Simulation summary

With ωB97M-V//PBE0-D3(BJ), we obtain for the gas-phase reaction SiMe2(OMe)2 + H2O → SiMe(OH)(OMe)2 + CH4 an enthalpy change of the reaction at 298 K of -112.0 kJ mol⁻¹, a ΔGr at 298 K and 1 bar of -111 kJ mol⁻¹, a ΔGr at 500 K and 1 bar of -110 kJ mol⁻¹ and a ΔGr at 700 K and 1 bar of -108 kJ mol⁻¹. Calculations on I migration by the interstitial mechanism in TiN (Fm-3m) (at rest I takes a site of N and pushes that atom out) with r²SCAN+rVV10 on rescaled r²SCAN geometries (remark: not checked against measurements; the small cell strains the interstitial, raising its energy; the small cell strains the saddle, raising its energy; a lower path may have been missed) yield a classical energy barrier to three-dimensional migration (no ZPE) of 3.89 eV and an Em for 3D diffusion (incl. r2SCAN ZPE) of 3.87 eV.